Computed values

InGaZnO4 (amorphous, low density, 5.53 g/cm³), H atom (neighbours Zn at 1.80 Å (which has 3 O), In at 1.87 Å (4 O); nearest O at 2.79 and 2.91 Å) at an O vacancy holding one H (charge 0; as H on metal; the missing O was bonded to 2 In and 1 Zn; nearest metals Zn at 1.9 Å, In at 2.2 Å, In at 2.2 Å, In at 3.2 Å and Zn at 3.2 Å) / HSE06 on r2SCAN geometries (remark: not checked against measurements; a learned potential made the glass; it may ionize in a larger cell; this form is never the stable one in HSE06) / A_iso(¹H) 34 MHz / smallest-magnitude eigenvalue of the ¹H hyperfine matrix 29.3 MHz / A_mid(¹H) (hyperfine principal value of intermediate magnitude) 29.9 MHz / ¹H HFCC (largest-magnitude principal component) 42.7 MHz
non-crystalline Ga-Zn oxide of metal composition Ga:Zn = 5:1, H atom (neighbours Ga at 1.66 Å (which has 3 O), Ga at 1.78 Å (4 O); nearest O at 2.56 and 2.57 Å) at an O vacancy holding one H (charge 0; as H on metal; the missing O was bonded to 3 Ga; nearest metals Ga at 1.7 Å, Ga at 1.8 Å, Ga at 2.4 Å, Ga at 3.4 Å and Ga at 3.7 Å) / r²SCAN (remark: not checked against measurements; a learned potential made the glass; this form is never the stable one in HSE06) / A_iso(¹H) 3 MHz / smallest-magnitude eigenvalue of the ¹H hyperfine matrix 1.8 MHz / A_mid(¹H) (hyperfine principal value of intermediate magnitude) 2.1 MHz / ¹H HFCC (largest-magnitude principal component) 5.0 MHz